Calculated properties

Task: estimate the r2SCAN result for T′-La2CuO4 [I4/mmm].
Answer: energy of formation -2.87 eV per atom

Q: What does HSE06+D3 give for Hg2SO3F4 [P2_1/c, no. 14]?
A: The energy of formation is -1.40 eV per atom.

Task: estimate the r2SCAN result for ScFe6In2Sn4 [P6/mmm].
Answer: energy of formation -0.08 eV per atom

Q: What does r2SCAN give for Cu2Al3 [P-3m1, no. 164]?
A: The energy of formation is -0.19 eV per atom.

Task: estimate the HSEsol result for perovskite-type RbTaO3.
Answer: energy of formation -2.73 eV per atom

Task: estimate the r2SCAN result for KNa2Cu3P2 [R-3m, no. 166].
Answer: energy of formation -0.44 eV per atom

Task: estimate the r2SCAN result for Al35P36H3 [P3m1, no. 156].
Answer: energy of formation -0.69 eV per atom

Task: estimate the r2SCAN result for La3O [R-3c, no. 167].
Answer: energy of formation -1.47 eV per atom

Q: What does r2SCAN give for Mg2Zr5O12 [P1]?
A: The energy of formation is -3.55 eV per atom.

Q: What does r2SCAN give for MgTa2O6 [Pbcn, no. 60]?
A: The energy of formation is -3.09 eV per atom.

Task: estimate the r2SCAN+U+rVV10 result for CoHPO3·H2O [P1, no. 1].
Answer: energy of formation -1.42 eV per atom

Q: What does r2SCAN give for CoIr4 [P6_3/mmc, no. 194]?
A: The energy of formation is 0.02 eV per atom.

Q: What does r2SCAN give for RbCrTiO4 [P2_1/m, no. 11]?
A: The energy of formation is -2.73 eV per atom.

Task: estimate the r2SCAN result for In4TiRu(BO3)6 [P-1, no. 2].
Answer: energy of formation -2.28 eV per atom

Task: estimate the HSE06 result for SrTa2O6 [Pbcn, no. 60].
Answer: energy of formation -3.09 eV per atom

Task: estimate the r2SCAN+rVV10 result for MgHg3Te4 [I-42m, no. 121].
Answer: energy of formation -0.36 eV per atom

Task: estimate the HSE06+D3 result for KMg2BiTe [Pnma].
Answer: energy of formation -0.74 eV per atom

Task: estimate the r2SCAN+rVV10 result for Li2SiS3 [Cmc2_1, no. 36].
Answer: energy of formation -1.21 eV per atom

Task: estimate the r2SCAN result for Y12Co35GaB24 [Cmmm].
Answer: energy of formation -0.39 eV per atom

Task: estimate the r2SCAN result for Sr3(BO3)As [P63/mmc].
Answer: energy of formation -2.60 eV per atom

Q: What does r2SCAN give for RbRh2HgSn5 [I4/mcm, no. 140]?
A: The energy of formation is -0.27 eV per atom.

Task: estimate the r2SCAN result for Sc2HfZr6N9 [P-31m].
Answer: energy of formation -2.01 eV per atom

Q: What does r2SCAN give for Pt6CuSi [Fm-3m, no. 225]?
A: The energy of formation is -0.24 eV per atom.

Task: estimate the r2SCAN+rVV10 result for KTi7C26S14 [P3, no. 143].
Answer: energy of formation -0.69 eV per atom